## entrance complex for the Ga(C2H4)(C2H5)2 + OH abstraction channel of the gas-phase O + Ga(C2H5)3 reaction, triplet multiplicity
ωB97M-V//ωB97X-D3(BJ) results
remark: not checked against measurements
enthalpy at 298 K with respect to the infinitely separated reactants: -146.3 kJ mol⁻¹

## β-silicon nitride in P63/m, no. 176, strontium atom occupying a silicon lattice site (Sr_Si), 1×10²⁰ cm⁻³ defects in the -2 charge state, Sr displaced on relaxation into an interstitial–vacancy-like pair, without phonon–carrier scattering
r2SCAN + T-matrix and Boltzmann transport results
remark: this method missed its lab check on dopants that give free carriers; this method makes the pure crystal's conductivity far too high
mean inverse phonon lifetime at 2 THz from the defect mass difference alone: 0.69 ns⁻¹
mean inverse phonon lifetime at 3 THz from the defect mass difference alone: 5.9 ns⁻¹
mean inverse phonon lifetime at 4 THz from the defect mass difference alone: 20 ns⁻¹
mean inverse phonon lifetime at 6 THz from the defect mass difference alone: 140 ns⁻¹
mean inverse phonon lifetime at 8 THz from the defect mass difference alone: 88 ns⁻¹
mean inverse phonon lifetime at 12 THz from the defect mass difference alone: 58 ns⁻¹

## SiH2I2 on bare La2O3(0001) in its hexagonal polymorph, molecular adsorption, coverage 0.83 nm⁻²
ωB97M-V//r2SCAN+rVV10 results
remark: not checked against measurements; at best metastable, as a reacted form is lower in r2SCAN+rVV10
adsorption energy, defined as E(adsorbate/surface) − E(surface) − E(free adsorbate): -1.44 eV

## a-InGaZnO (In:Ga:Zn = 5:1:6), Zn atom (with a share of the trapped electrons; neighbours O at 1.96, 2.04 and 2.07 Å; nearest metal Zn at 2.36 Å; 3.18 Å from the defect) at interstitial H (charge -1; as a hydroxyl; nearest metals Zn at 2.3 Å, In at 2.5 Å, Ga at 2.8 Å, In at 3.0 Å and Zn at 3.2 Å)
r2SCAN results
remark: such values missed their lab check; a learned potential made the glass; it may ionize in a larger cell; metals trap two of the electrons, and in HSE06 such forms are almost never as stable as charge +1; includes a lasting rearrangement of the glass
nuclear quadrupole coupling constant C_Q of ⁶⁷Zn: -19.3 MHz
asymmetry η_Q of the quadrupole coupling tensor: 0.55

## zircon-type hafnium silicate, gadolinium atom occupying a silicon lattice site (Gd_Si)
DD-RSH-CAM results
remark: a charge may not be stable; this method missed its lab check; 4f levels left out
(1+/0) defect level above the top of the valence band: 2.79 eV
(1+/0) defect level below the bottom of the conduction band: 6.10 eV
(0/1-) defect level above the top of the valence band: 3.00 eV
(0/1-) defect level below the bottom of the conduction band: 5.90 eV

## dissociation of adsorbed CH3OH to adsorbed CH3O and H on Ir(111) with 1.9 preadsorbed acetylacetonate ligands per nm², 1.61 nm² cell, acac: acetylacetonate
harmonic transition-state theory on rev-vdW-DF2 results
remark: this method missed its lab check on clean surfaces' barriers; the barrier may be too high, as the path starts above the reactants' lowest state; any barrier to entering the layer is left out
log10(reaction probability per collision from the gas) at 300 °C, site blocking by the layer ignored: -2.5

## hydroxylated m-ZrO2(001) at a bridging OH coverage of 7.5 nm⁻², Hf atom (in C7H11HfN; bonded to N and 5 C, and to 3 O of the surface) of the adsorbed product of the step O-H* + O-Hf(C5H5)(NMe2)2* → (O)2Hf(C5H5)(NMe2)* + HNMe2 (earlier: HfCp(NMe2)3 binds at O-H and loses NMe2 as HNMe2), adsorbed at a surface density of 0.93 × 10¹⁴ per cm²
r2SCAN ΔSCF on r2SCAN+rVV10 geometries results
remark: not checked against measurements; the product may have lower forms; less sure for a transition metal in a compound
Hf 4f7/2 core-level shift relative to Hf bonded to 3 N and 5 C in gas-phase HfCp(NMe2)3: 0.77 eV
initial-state part of the Hf 4f7/2 shift (relative to Hf bonded to 3 N and 5 C in gaseous HfCp(NMe2)3): 1.59 eV
final-state (screening) part of the Hf 4f7/2 shift (relative to Hf bonded to 3 N and 5 C in gaseous HfCp(NMe2)3): -0.82 eV

## ZnInGaO4 in R3m, Sr on In's site, ordered model, charge -1, no free-carrier scattering, 1e20 defects/cm³
HSE06 (partly with r2SCAN force constants) + T-matrix and Boltzmann transport results
remark: the same calculation in r2SCAN missed its lab check on dopants that give free carriers; the defect's scattering is probably a little low; the real, disordered material conducts heat much less well
average inverse relaxation time for phonon-defect scattering at 0.5 THz: 0.0061 ns⁻¹
average inverse relaxation time for phonon-defect scattering at 1 THz: 0.086 ns⁻¹
average inverse relaxation time for phonon-defect scattering at 1.5 THz: 0.41 ns⁻¹
average inverse relaxation time for phonon-defect scattering at 2 THz: 19 ns⁻¹
average inverse relaxation time for phonon-defect scattering at 3 THz: 28 ns⁻¹
average inverse relaxation time for phonon-defect scattering at 4 THz: 10 ns⁻¹

## monoclinic hafnium oxide, calcium–niobium complex (Ca_Hf–Nb_Hf), q = 0, S = 1/2, approximately C1 symmetry
HSE06 results
remark: this charge is never the stable one
spin population summed over all Ca atoms: 0.00 electrons
spin population summed over all Hf atoms: -0.03 electrons
spin population summed over all Nb atoms: 0.00 electrons
spin population summed over all O atoms: 1.03 electrons

## amorphous In-Zn oxide (In:Zn = 2:1), In atom (bonded to 5 O and 1 H; to 5 O without the defect; 2.02 Å from the defect) at interstitial H (charge -1; as H on metal; nearest metals In at 1.9 Å, In at 2.0 Å, Zn at 2.9 Å, In at 3.1 Å and In at 3.1 Å)
LAK on r2SCAN geometries results
remark: such values missed their lab check, which had only other elements; a learned potential made the glass; usually not the lowest form at this charge
nuclear quadrupole interaction constant C_Q(¹¹⁵In): 103 MHz

## HBr-covered 4H-SiC(11-20) (7.5 HBr per nm², starting from the bare surface), removal of one surface atom as SiBr(g), 1.07 nm² supercell
RPBE//r2SCAN+rVV10 results
remark: not checked against measurements; an upper bound
lowest removal energy found among the sites, with any ligands supplied by the surface: 6.23 eV

## GaF3(01-12) at its sixfold site, reaction Ga* + F* + C2H6(g) → Ga(C2H5)* + HF(g) at a top Ga atom (originally bonded to 6 F), 2.01 nm² cell
HSE06-D3(BJ)//r2SCAN+rVV10 results
remark: not checked against measurements; a state may be metastable
reaction energy for uptake of the ligand: 0.70 eV

## product complex for the gas-phase ligand-exchange reaction Ti(CH3)Cl3 + Al(C2H5)3 → Ti(C2H5)Cl3 + Al(C2H5)2(CH3), singlet spin state
ωB97X-D3(BJ) results
Al–C distance (bond formed in the reaction): 1.96 Å
MBO of the Al–C bond that forms in the reaction: 1.09

## orthorhombic Pca2_1 ZrO2:Mg (3.12% of cation sites) with compensating vacancies on 1.56% and additional uncompensated vacancies on 1.56% of the O sites, zero stress, single Zr31MgO62 SQS, homogeneous polarization switching via Pbcm, O ions crossing the cation planes
r2SCAN results
remark: the same calculation in r2SCAN+rVV10 missed its lab check; real films switch at far lower fields
intrinsic switching field from the maximum slope of the energy path, forward: 14.0 MV/cm
intrinsic E_c from the steepest slope of the path (backward): 13.7 MV/cm

## amorphous gallium zinc oxide with an atomic Ga:Zn ratio of 2:1, O atom (bonded to 3 Ga; 3.48 Å from the defect) at an O vacancy (charge 0; the missing O was bonded to 3 Ga; nearest metals Ga at 1.4 Å, Ga at 1.9 Å, Ga at 2.7 Å, Zn at 3.2 Å and Ga at 3.5 Å)
r2SCAN results
remark: not checked against measurements; a learned potential made the glass; with the core hole its sign may differ
O 1s binding energy shift without final-state effects, relative to the O average in the defect-free film: -0.28 eV
O 1s binding energy shift in the initial-state approximation, relative to the same atom without the defect: -0.66 eV

## dissociation of adsorbed Al(CH3)ClI into Al(CH3)Cl* and I* on Al-terminated ZrAl3(110) (D0₂₃ structure)
r2SCAN+rVV10//rev-vdW-DF2 results
remark: this method puts whole depositions too far uphill
reaction energy E_rxn, non-interacting separate adsorbates: -0.19 eV

## reaction Si2H6* → 2 SiH3* on Si-terminated NbSi2(10-12) precovered with 6.5 Br per nm², supercell area of 1.53 nm²
rev-vdW-DF2 results
remark: this method missed its lab check on clean surfaces' barriers; the surface itself rearranges; the layer rearranges into a higher form than its reference, and a lower one may exist; only an estimate, as no saddle converged; it binds differently on the clean surface; the clean surface's value is doubtful
change in transition-state energy from the clean surface, with both energies relative to the gas: 2.02 eV

## amorphous SiO2 on monolayer MoS2, O atom (bonded to 3 Si at 1.76 to 1.78 Å; 5.0 Å from the defect's centre; 5.9 Å into the amorphous SiO2 from the interface) at an O vacancy (charge +2; 2.7 Å into the amorphous SiO2 from the interface) in a stack
r2SCAN ΔSCF on HSE06+D3(BJ) geometries results
remark: atoms' shifts narrowly missed their lab check; one small model of the interface; atoms move off their sites; not converged with the cell's size
O 1s core-level shift (CLS) referenced to the same atom in the defect-free cell: 3.41 eV

## Ni(111) clean surface, reaction MoCl5 → MoCl4* + Cl* (dissociative adsorption), 0.83 nm² supercell
RPBE//r2SCAN+rVV10 results
remark: not checked against measurements
adsorption energy before reaction (negative if bound): -1.63 eV
product energy referenced to the separated reactants: -1.56 eV
best-site reaction energy, separated reactants to product (best of the sites found): -1.77 eV

## H3O⁺-assisted B–O bond scission by aqueous H3PO4 in the B(OH)F–OSi(OH)3 cluster model of borosilicate glass, 3 additional explicit water molecules, 1 M preassociated etchant, associative pathway
ωB97M-V/C-PCM//B3LYP-D4 results
remark: this method missed its lab check
free energy of the pre-reaction complex with respect to the isolated reactants at 25 °C: 32.4 kJ mol⁻¹
Gibbs free energy of the first transition state (B-O bond formation) relative to the separated reactants at 25 °C: 44.9 kJ mol⁻¹
free energy ΔG of the reaction intermediate referenced to infinitely separated reactants (adduct, 25 °C): 44.8 kJ mol⁻¹
ΔG‡ of the second TS (B–O scission with H transfer, 25 °C) measured from the separated reactants: 53.7 kJ mol⁻¹
Gibbs free energy of the product complex relative to the separated reactants at 25 °C: 42.0 kJ mol⁻¹

## one excess Ni atom in amorphous carbon hydrogenated to 36 at.% H, charge -1, Fermi level at the gap centre, ⟨lowest-energy site⟩ averaged over the simulation cells
HSE06 on r2SCAN geometries results
remark: not checked against measurements; the glass is a bond-switching model
insertion energy relative to an isolated Ni atom: -1.14 eV

## CaF2 (calcium fluoride) in Fm-3m, no. 225, zinc interstitial defect (Zn_i), at the lowest point of the migration energy curve
HSE06 results
remark: a rival form or path lies close; not checked against measurements
isotropic elastic dipole in charge state +2 with the Fermi level at the VBM (positive for lattice expansion): 9.6 eV

## MoSi2 (molybdenum disilicide) in I4/mmm, no. 139, manganese atom occupying a molybdenum lattice site (Mn_Mo), chemical potentials bounded by the elemental phases or spontaneous vacancy formation, competing compounds not considered
r2SCAN results
remark: not checked against measurements; may not be converged with the cell's size
dissolution energy of Mn from bulk Mn (Mo-rich): 1.33 eV
dissolution energy of Mn from bulk Mn (Si-rich): -0.08 eV

## an O vacancy with added 2 H near the interface of amorphous La2O3 on amorphous HfO2, 0.5 Å into the amorphous HfO2 from interface 1
HSE06 results
remark: one site in one model; this method missed its lab check
one third of the trace of the 139La hyperfine tensor A, atom with the most spin, charge state -1: 257.4 MHz

## gaseous Mn(CF3)(CO)3, name: tricarbonyl(trifluoromethyl)manganese
ωB97M-V//ωB97X-D3(BJ) results
remark: not checked against measurements
electron affinity E(optimized neutral) − E(optimized anion): 1.98 eV

## gaseous CBr3, name: tribromomethyl radical
G0W0@ωB97X-D3(BJ)//ωB97X-D3(BJ) results
remark: not checked against measurements
IE of occupied level 7, numbered from the top with degenerate levels merged: 14.2 eV
IE of occupied level 8, numbered from the top with degenerate levels merged: 15.1 eV
IE of occupied level 9, numbered from the top with degenerate levels merged: 18.9 eV
IE of occupied level 10, numbered from the top with degenerate levels merged: 19.6 eV
IE of occupied level 11, numbered from the top with degenerate levels merged: 25.0 eV
IE of occupied level 12, numbered from the top with degenerate levels merged: 27.4 eV

## hydroxylated wurtzite ZnO(0001), with 5.6 bridging OH per nm², reaction O-H* + BCl3 → O-BCl2* + HCl (first ligand exchange), cell area 1.08 nm²
HSE06-D3(BJ)//r2SCAN+rVV10 results
remark: r2SCAN+rVV10 missed its lab check on barriers; a barrierless path may exist; a higher saddle may lie on the way; other bonds change too; the polar slab has an unscreened field; the saddle may be that of another motion
activation energy barrier relative to an intermediate state: 1.77 eV
E(TS) − E(separated reactants): -2.04 eV
activation energy of the back reaction from an intermediate: 1.39 eV
overall energy barrier including desorption (largest rise from any state to a subsequent one): 2.24 eV

## a-InGaZnO (In:Ga:Zn = 2:3:1), O atom (bonded to 3 In and 1 Ga at 2.11 to 2.22 Å), melt-quench model no. 3, without defects
r2SCAN with semicore states results
remark: such values missed their lab check; a learned potential made the glass; the sign means little, as η is near 1
NQCC C_Q for ¹⁷O: -2.28 MHz

## a free-standing (101) film of 6 cation layers cut from tetragonal (P42/nmc) Hf0.5Zr0.5O2, indexed on a 3.6 × 3.6 × 5.2 Å cell, Hf and Zr in alternate planes, 1×2 cell, bare
PBEsol on r2SCAN+rVV10 geometries results
remark: not checked against measurements; it may have no barrier to the lower form; only metastable
γ_surf (mean of both faces): 1.2 J/m^2
relative energy with the bulk monoclinic (P21/c) phase set to zero: 385.9 meV per cation
magnitude of the vacuum potential step across the slab: 0.04 eV

## wurtzite AlN in P63mc, Mg on Al's site next to Zr on Al's site, in its lowest form at each charge
HSE06 results
remark: not checked against measurements
change in defect formation energy at -1.5% volumetric strain under hydrostatic deformation, charge state 0: 251 meV
change in defect formation energy at +1.5% volumetric strain under hydrostatic deformation, charge state 0: -246 meV
strain-induced shift in formation energy under -2% in-plane biaxial strain on (001), charge state q = 0: 676 meV
strain-induced shift in formation energy under +2% in-plane biaxial strain on (001), charge state q = 0: -705 meV
formation enthalpy change of the defect in charge state 0 with uniaxial loading along [100] to -1% strain, preferred orientation: 116 meV
formation enthalpy change of the defect in charge state 0 with uniaxial loading along [100] to +1% strain, preferred orientation: -135 meV

## Ru (ruthenium) in P63/mmc, no. 194, Cl-H complex (off-center substitutional Cl at the Ru site, interstitial H), supercell with 96 lattice sites
r2SCAN results
distance between the chlorine and hydrogen atoms in the most energetically favorable arrangement found: 2.37 Å

## loss of one H atom from adsorbed CH2CHCH2 to the N/Ti-terminated TiN(100) surface, leaving CH2CHCH* and H*
harmonic transition-state theory on RPBE//rev-vdW-DF2 results
200 °C forward rate constant, log10(k/s⁻¹): -6.5
300 °C forward rate constant, log10(k/s⁻¹): -3.2
400 °C forward rate constant, log10(k/s⁻¹): -0.8
log10 of the reverse rate constant in s⁻¹ at 300 °C, per site at unit coverages: 8.4